Relaxed structures from a DFT study of Sc on Ga's site at the perfect basal screw dislocation in GaN (P63mc)

They can include metastable forms and reference structures, such as a clean host or a free molecule. Learned potentials proposed many of the starting structures, and made any amorphous part.

The defect in the dipole's cell (Ga287N288Sc), relaxed in r2SCAN:
576
Lattice="16.6421 -15.5336 1.5917 16.5744 15.5336 -1.592 0 0 12.7345" pbc="T T T"
N 23.268 7.442 -0.681
Ga 10.365 8.082 -0.627
N 12.206 7.45 -0.475
Ga 21.431 8.091 -0.513
N 21.435 10.044 -0.493
Ga 12.21 10.665 -0.488
N 21.426 4.877 -0.402
Ga 12.219 5.5 -0.417
N 17.737 7.458 -0.406
Ga 15.897 8.091 -0.398
N 15.9 10.04 -0.402
Ga 17.739 10.68 -0.396
N 15.903 4.865 -0.312
Ga 17.739 5.509 -0.322
N 17.736 12.63 -0.322
Ga 15.897 13.265 -0.299
N 12.203 2.263 -0.183
Ga 21.39 2.926 -0.241
N 17.72 2.274 -0.133
Ga 15.889 2.915 -0.144
N 15.926 -0.317 0.138
Ga 17.753 0.328 0.114
N 21.438 -0.322 0.205
Ga 12.239 0.317 0.182
N 3.864 2.274 0.207
Ga 29.774 2.911 0.188
N 17.767 -2.903 0.324
Ga 15.929 -2.267 0.3
Ga 23.243 0.349 0.276
N 12.245 -2.917 0.391
Ga 21.459 -2.273 0.419
N 10.429 -0.324 0.379
N 25.932 2.228 0.422
Ga 10.413 -2.268 0.534
N 23.295 -2.896 0.628
Ga 7.611 2.903 0.56
N 7.614 4.853 0.61
N 10.404 -5.497 0.657
Ga 23.308 -4.851 0.655
Ga 26.042 5.518 0.652
N 27.011 -5.5 0.938
Ga 6.699 -4.844 0.941
Ga 24.195 8.094 0.892
N 6.69 -2.89 0.966
N 24.215 4.852 0.997
Ga 9.444 5.489 0.964
N 9.431 7.442 0.951
Ga 27.022 -2.277 1.061
Ga 24.186 2.892 1.072
N 20.5 7.462 1.094
Ga 13.135 8.085 1.125
N 13.138 10.033 1.11
Ga 20.504 10.68 1.115
N 28.854 -2.924 1.203
Ga 4.854 -2.27 1.175
N 27.036 -0.333 1.212
N 9.393 2.248 1.244
N 13.146 4.859 1.199
Ga 20.499 5.513 1.192
N 14.975 7.453 1.194
Ga 18.66 8.095 1.179
N 18.664 10.045 1.187
Ga 14.975 10.675 1.191
Ga 6.645 0.35 1.318
N 18.662 4.872 1.276
Ga 14.981 5.503 1.266
N 14.974 12.624 1.277
Ga 18.659 13.267 1.277
N 4.839 -0.319 1.39
Ga 28.847 0.316 1.405
N 20.464 2.274 1.393
Ga 13.134 2.912 1.399
Ga 18.641 2.922 1.437
N 32.54 -0.32 1.455
Ga 1.151 0.327 1.48
N 14.966 2.271 1.463
N 15.025 -13.266 1.727
N 18.682 -0.316 1.732
Ga 14.998 0.322 1.713
Ga 20.505 0.338 1.749
Ga 18.684 -12.612 1.75
N 13.174 -0.322 1.789
N 28.805 2.268 1.76
Ga 4.797 2.926 1.839
N 18.7 -10.662 1.91
Ga 15.023 -10.029 1.92
N 15.008 -2.907 1.907
Ga 18.69 -2.266 1.908
N 13.188 -10.673 1.988
Ga 20.537 -10.021 1.997
N 15.012 -8.078 1.993
Ga 18.696 -7.439 2.008
N 18.697 -5.489 1.999
Ga 15.01 -4.856 1.994
N 20.528 -2.903 2.011
Ga 13.17 -2.271 1.956
N 24.288 -0.315 2.019
Ga 9.445 0.319 1.962
N 6.592 2.242 2.024
Ga 26.971 2.915 1.964
N 20.535 -8.073 2.094
Ga 13.173 -7.439 2.065
N 13.173 -5.493 2.078
Ga 20.538 -4.855 2.072
N 9.457 -8.067 2.249
N 9.463 -2.905 2.168
Ga 24.245 -2.258 2.23
N 26.994 4.858 2.193
Ga 6.664 5.489 2.192
Ga 24.236 -7.45 2.301
N 24.241 -5.495 2.268
Ga 9.472 -4.856 2.261
N 7.631 -5.486 2.512
Ga 26.079 -4.859 2.518
Ga 7.64 -2.256 2.548
N 23.266 7.447 2.505
N 26.068 -2.91 2.609
N 10.389 4.85 2.596
Ga 23.268 5.492 2.595
Ga 10.366 8.082 2.556
N 12.206 7.449 2.709
Ga 21.429 8.093 2.672
N 21.435 10.046 2.691
Ga 12.21 10.668 2.695
N 3.922 -2.902 2.767
Ga 29.779 -2.272 2.819
N 7.687 -0.312 2.758
Ga 26.047 0.325 2.805
N 23.186 2.242 2.776
Ga 10.378 2.907 2.833
N 21.426 4.877 2.784
Ga 12.219 5.499 2.767
N 17.737 7.458 2.778
Ga 15.897 8.091 2.785
N 15.9 10.041 2.782
Ga 17.739 10.68 2.787
Ga 21.393 2.926 2.948
N 15.904 4.865 2.871
Ga 17.739 5.509 2.862
N 17.735 12.63 2.861
Ga 15.896 13.266 2.884
N 2.08 -0.317 3.046
N 29.783 -0.322 2.982
Ga 3.903 0.339 3.031
N 12.203 2.262 3.001
Ga 15.89 2.915 3.04
Ga 31.609 0.322 3.061
N 17.721 2.275 3.051
N 17.767 -13.26 3.322
Ga 15.938 -12.618 3.332
N 15.926 -0.317 3.322
Ga 17.754 0.328 3.298
N 21.441 -0.321 3.389
Ga 12.239 0.317 3.366
N 3.865 2.275 3.391
Ga 29.744 2.914 3.367
N 15.944 -10.668 3.499
Ga 17.778 -10.024 3.509
N 17.767 -2.903 3.508
Ga 15.928 -2.267 3.484
Ga 23.249 0.346 3.464
N 25.997 2.249 3.548
N 21.465 -10.657 3.591
Ga 12.253 -10.032 3.602
N 17.774 -8.075 3.593
Ga 15.934 -7.441 3.585
N 15.934 -5.492 3.587
Ga 17.773 -4.853 3.582
N 12.245 -2.915 3.575
Ga 21.459 -2.272 3.602
N 10.429 -0.324 3.563
N 12.24 -8.081 3.66
Ga 21.466 -7.443 3.701
N 21.469 -5.49 3.68
Ga 12.245 -4.861 3.675
Ga 10.412 -2.268 3.718
Ga 7.611 2.903 3.744
Ga 10.399 -7.441 3.821
N 10.405 -5.492 3.842
Ga 23.308 -4.85 3.837
N 23.296 -2.896 3.811
N 7.614 4.853 3.794
Ga 26.05 5.495 3.825
N 23.303 -8.091 3.871
N 27.013 -5.5 4.122
Ga 6.699 -4.845 4.126
Ga 9.444 5.49 4.148
N 9.431 7.442 4.134
Ga 24.201 8.088 4.074
N 6.69 -2.891 4.151
Ga 27.02 -2.269 4.239
Ga 24.215 2.902 4.235
N 24.22 4.854 4.176
N 20.499 7.462 4.279
Ga 13.134 8.086 4.308
N 13.138 10.034 4.292
Ga 20.504 10.68 4.299
N 28.853 -2.918 4.384
Ga 4.854 -2.27 4.359
N 27.037 -0.325 4.386
N 9.393 2.248 4.427
N 13.146 4.86 4.383
Ga 14.981 5.503 4.449
Ga 20.499 5.513 4.377
N 14.975 7.453 4.377
Ga 18.66 8.095 4.363
N 18.664 10.045 4.371
Ga 14.975 10.675 4.375
Ga 6.646 0.35 4.501
N 18.662 4.872 4.461
N 14.975 12.624 4.46
Ga 18.659 13.267 4.46
N 4.84 -0.319 4.574
N 32.538 -0.318 4.635
Ga 28.848 0.318 4.589
N 14.966 2.271 4.646
N 20.464 2.274 4.578
Ga 13.134 2.912 4.583
Ga 18.642 2.922 4.622
Ga 1.15 0.328 4.662
N 15.003 -13.263 4.901
Ga 18.685 -12.612 4.934
N 18.682 -0.316 4.915
Ga 14.998 0.322 4.896
Ga 20.506 0.338 4.932
N 28.817 2.263 4.95
N 13.174 -0.322 4.973
Ga 4.799 2.926 5.021
N 18.701 -10.661 5.094
Ga 15.017 -10.03 5.102
N 15.007 -2.909 5.091
Ga 13.17 -2.271 5.14
Ga 18.69 -2.267 5.092
Ga 9.445 0.319 5.145
Ga 26.991 2.91 5.123
N 13.183 -10.673 5.169
Ga 20.537 -10.021 5.181
N 15.01 -8.08 5.176
Ga 13.169 -7.446 5.245
Ga 18.696 -7.439 5.191
N 18.697 -5.489 5.182
Ga 15.009 -4.858 5.178
N 20.527 -2.904 5.194
N 24.291 -0.314 5.2
N 6.593 2.242 5.207
N 20.535 -8.073 5.278
N 13.172 -5.498 5.26
Ga 20.538 -4.856 5.255
N 9.463 -8.087 5.425
Ga 9.471 -4.854 5.446
N 9.462 -2.904 5.352
Ga 24.246 -2.259 5.412
N 27 4.853 5.372
Ga 6.665 5.489 5.375
Ga 24.236 -7.45 5.483
N 24.242 -5.496 5.45
N 7.633 -5.491 5.696
Ga 26.08 -4.858 5.7
Ga 7.64 -2.255 5.732
N 23.268 7.443 5.688
Ga 10.365 8.083 5.74
N 26.07 -2.908 5.79
N 10.389 4.851 5.78
Ga 23.272 5.488 5.778
N 7.687 -0.311 5.942
N 12.206 7.45 5.893
Ga 21.432 8.092 5.855
N 21.436 10.044 5.874
Ga 12.21 10.667 5.878
N 3.922 -2.902 5.951
Ga 29.779 -2.273 6.002
Ga 26.053 0.32 5.982
N 23.197 2.24 5.951
Ga 10.378 2.908 6.017
N 21.429 4.875 5.967
Ga 12.219 5.5 5.95
Ga 17.739 5.509 6.046
N 17.737 7.458 5.961
Ga 15.897 8.091 5.969
N 15.9 10.041 5.965
Ga 17.739 10.68 5.971
N 17.736 12.63 6.044
Ga 21.401 2.924 6.129
N 15.903 4.865 6.055
Ga 15.897 13.265 6.067
N 2.08 -0.316 6.228
N 29.785 -0.324 6.165
Ga 3.904 0.339 6.214
Ga 31.61 0.321 6.244
N 12.203 2.263 6.184
N 17.718 2.274 6.233
Ga 15.888 2.916 6.223
N 17.761 -13.259 6.501
Ga 15.929 -12.618 6.507
N 15.925 -0.318 6.505
Ga 12.24 0.318 6.549
Ga 17.753 0.328 6.481
Ga 29.751 2.912 6.55
N 21.442 -0.322 6.571
Ga 23.249 0.344 6.644
N 3.866 2.275 6.572
N 15.941 -10.669 6.68
Ga 17.776 -10.025 6.691
N 17.767 -2.903 6.691
Ga 15.928 -2.268 6.667
N 10.429 -0.323 6.746
N 26.003 2.246 6.694
N 21.466 -10.657 6.774
Ga 12.256 -10.032 6.786
N 12.241 -8.082 6.844
N 17.772 -8.075 6.776
Ga 15.932 -7.442 6.767
N 15.934 -5.492 6.771
Ga 17.772 -4.854 6.765
N 12.245 -2.917 6.758
Ga 21.46 -2.273 6.785
Ga 21.466 -7.443 6.884
N 21.469 -5.491 6.863
Ga 12.244 -4.865 6.858
Ga 10.413 -2.267 6.902
Ga 7.611 2.903 6.928
Ga 10.4 -7.45 7.001
N 10.404 -5.498 7.024
Ga 23.308 -4.853 7.019
N 23.295 -2.9 6.99
N 7.614 4.853 6.977
Ga 26.054 5.488 7.006
N 23.303 -8.09 7.054
N 27.012 -5.499 7.306
Ga 6.7 -4.848 7.309
N 6.69 -2.893 7.334
Ga 9.444 5.49 7.332
N 9.431 7.443 7.318
Ga 24.202 8.085 7.257
Ga 27.02 -2.272 7.421
Ga 24.223 2.894 7.416
N 24.224 4.847 7.36
Ga 4.854 -2.271 7.543
N 20.499 7.461 7.461
Ga 13.134 8.087 7.492
Ga 18.66 8.095 7.546
N 13.137 10.035 7.476
Ga 20.504 10.679 7.482
N 28.853 -2.92 7.566
N 27.036 -0.329 7.567
N 9.393 2.248 7.611
N 13.146 4.86 7.566
N 18.662 4.872 7.643
Ga 14.981 5.503 7.633
Ga 20.499 5.512 7.558
N 14.974 7.453 7.561
N 18.664 10.045 7.554
Ga 14.976 10.673 7.558
N 14.977 12.622 7.643
Ga 18.659 13.267 7.644
Ga 6.645 0.35 7.685
N 4.839 -0.319 7.758
N 32.542 -0.32 7.817
Ga 1.153 0.328 7.844
Ga 28.849 0.313 7.772
N 14.966 2.271 7.83
N 20.459 2.272 7.755
Ga 13.133 2.912 7.766
Ga 18.639 2.921 7.802
N 15.009 -13.264 8.084
Ga 18.687 -12.611 8.113
N 18.681 -0.317 8.098
Ga 14.998 0.322 8.079
Ga 20.505 0.337 8.113
N 28.824 2.259 8.131
N 13.174 -0.322 8.156
Ga 4.797 2.926 8.205
N 18.701 -10.661 8.276
Ga 15.018 -10.029 8.286
N 15.008 -2.909 8.274
Ga 13.17 -2.271 8.323
Ga 18.69 -2.267 8.275
Ga 9.445 0.319 8.329
Ga 26.992 2.897 8.278
N 13.184 -10.674 8.353
Ga 20.537 -10.021 8.364
N 15.01 -8.079 8.359
Ga 13.169 -7.446 8.429
Ga 18.696 -7.439 8.374
N 13.172 -5.498 8.443
N 18.697 -5.489 8.366
Ga 15.009 -4.858 8.361
Ga 20.538 -4.856 8.438
N 20.528 -2.904 8.377
N 24.277 -0.327 8.376
N 6.592 2.242 8.391
N 20.535 -8.073 8.461
N 9.463 -2.905 8.535
N 9.465 -8.092 8.607
N 24.242 -5.494 8.635
Ga 9.472 -4.855 8.628
Ga 24.242 -2.266 8.593
N 27.001 4.844 8.56
Ga 6.664 5.489 8.559
Ga 24.237 -7.449 8.668
N 7.634 -5.493 8.879
Ga 26.08 -4.856 8.885
Ga 7.64 -2.255 8.915
N 23.267 7.441 8.87
Ga 10.365 8.083 8.924
N 26.07 -2.904 8.976
N 10.388 4.851 8.964
Ga 23.271 5.486 8.959
Ga 21.431 8.091 9.038
N 3.922 -2.902 9.134
N 7.687 -0.311 9.126
Ga 26.035 0.308 9.149
N 23.173 2.234 9.124
N 21.427 4.875 9.15
Ga 12.219 5.5 9.134
N 12.206 7.45 9.076
N 17.737 7.458 9.145
N 15.9 10.04 9.149
N 21.436 10.044 9.057
Ga 12.209 10.67 9.062
Ga 29.781 -2.278 9.183
Ga 10.378 2.907 9.2
N 15.903 4.865 9.238
Ga 17.739 5.509 9.229
Ga 15.897 8.091 9.152
Ga 17.739 10.68 9.154
N 17.735 12.63 9.228
N 29.793 -0.332 9.342
Ga 21.385 2.924 9.309
Ga 15.896 13.265 9.252
N 2.079 -0.316 9.413
Ga 3.903 0.339 9.398
Ga 31.617 0.321 9.425
N 12.203 2.262 9.368
N 17.719 2.274 9.417
Ga 15.888 2.915 9.407
N 17.771 -13.26 9.682
Ga 15.944 -12.616 9.683
N 15.925 -0.318 9.689
Ga 12.239 0.317 9.733
Ga 17.753 0.328 9.665
Ga 29.785 2.908 9.723
N 21.438 -0.324 9.756
Ga 23.244 0.341 9.82
N 25.954 2.199 9.803
N 3.865 2.274 9.757
N 15.944 -10.667 9.862
Ga 17.778 -10.024 9.874
Ga 17.773 -4.854 9.949
N 12.245 -2.915 9.941
N 17.767 -2.903 9.875
Ga 15.928 -2.267 9.85
N 10.429 -0.324 9.93
N 21.465 -10.657 9.958
Ga 12.257 -10.035 9.972
N 12.241 -8.083 10.029
N 17.774 -8.075 9.959
Ga 15.934 -7.441 9.95
N 15.934 -5.492 9.954
N 21.468 -5.491 10.047
Ga 12.245 -4.862 10.04
Ga 21.458 -2.274 9.97
Ga 21.466 -7.443 10.068
Ga 10.412 -2.268 10.085
Ga 7.61 2.903 10.111
N 23.303 -8.09 10.238
Ga 10.401 -7.444 10.18
N 10.405 -5.494 10.206
Ga 23.307 -4.852 10.205
N 23.294 -2.898 10.177
N 7.614 4.853 10.161
Ga 26.049 5.516 10.189
Ga 24.197 8.091 10.44
N 27.012 -5.499 10.489
Ga 6.7 -4.847 10.492
N 6.69 -2.892 10.517
N 24.224 4.845 10.543
Ga 9.444 5.49 10.515
N 9.431 7.443 10.501
Ga 27.02 -2.261 10.609
Ga 24.183 2.892 10.584
N 20.499 7.461 10.645
Ga 4.854 -2.271 10.726
N 13.146 4.86 10.75
Ga 20.499 5.513 10.742
N 14.974 7.453 10.744
Ga 13.134 8.086 10.675
Ga 18.66 8.095 10.73
N 13.138 10.035 10.659
N 18.664 10.045 10.738
Ga 14.976 10.673 10.742
Ga 20.504 10.679 10.666
N 28.853 -2.916 10.751
N 27.038 -0.306 10.761
N 9.393 2.248 10.794
N 18.662 4.872 10.827
Ga 14.981 5.503 10.817
N 14.977 12.621 10.828
Ga 18.659 13.267 10.828
N 4.839 -0.319 10.941
Ga 6.645 0.35 10.869
N 20.458 2.273 10.942
N 32.538 -0.319 11.004
Ga 1.151 0.327 11.03
Ga 28.875 0.301 10.953
N 14.966 2.271 11.013
Ga 13.134 2.912 10.95
Ga 18.638 2.922 10.987
N 15.036 -13.265 11.256
Ga 18.685 -12.612 11.299
N 13.174 -0.322 11.34
N 18.68 -0.317 11.282
Ga 14.998 0.322 11.263
Ga 20.504 0.338 11.299
N 28.921 2.231 11.299
Ga 4.797 2.926 11.389
N 13.187 -10.673 11.538
N 18.7 -10.662 11.46
Ga 15.021 -10.029 11.469
Ga 20.537 -10.021 11.548
N 15.012 -8.078 11.542
N 18.697 -5.489 11.55
Ga 15.011 -4.856 11.544
N 15.008 -2.907 11.458
Ga 13.17 -2.271 11.507
Ga 18.69 -2.267 11.459
Ga 9.445 0.319 11.513
Sc 26.981 2.893 11.484
N 20.535 -8.073 11.645
Ga 13.173 -7.439 11.609
Ga 18.696 -7.439 11.559
N 13.173 -5.493 11.625
Ga 20.537 -4.856 11.622
N 20.527 -2.904 11.562
N 24.284 -0.321 11.571
N 6.592 2.242 11.575
N 9.463 -2.906 11.718
Ga 6.664 5.489 11.742
N 9.461 -8.073 11.784
N 24.242 -5.494 11.819
Ga 9.472 -4.856 11.813
Ga 24.242 -2.265 11.78
N 26.996 4.948 11.761
Ga 24.236 -7.449 11.851
N 7.632 -5.489 12.063
Ga 26.08 -4.857 12.067
Ga 7.64 -2.255 12.098
N 10.388 4.851 12.147
Ga 23.271 5.486 12.148
N 26.07 -2.904 12.158
N 3.922 -2.902 12.318
N 7.687 -0.312 12.309
N 23.183 2.242 12.315
Ga 29.781 -2.279 12.374
Ga 26.031 0.283 12.377
Ga 10.378 2.907 12.384
N 29.79 -0.335 12.543
N 2.079 -0.317 12.597
Ga 3.903 0.339 12.582
Ga 31.612 0.319 12.615
N 17.766 -13.26 12.87
Ga 15.936 -12.62 12.876
N 15.942 -10.67 13.048
N 21.465 -10.657 13.141
Ga 17.777 -10.025 13.059
N 17.773 -8.075 13.143
Ga 15.933 -7.441 13.135
N 15.934 -5.491 13.138
Ga 17.772 -4.853 13.133
Ga 12.265 -10.009 13.159
N 12.25 -8.063 13.211
N 21.469 -5.491 13.231
Ga 12.244 -4.865 13.225
Ga 21.466 -7.443 13.252
N 23.303 -8.091 13.422
Ga 10.4 -7.452 13.37
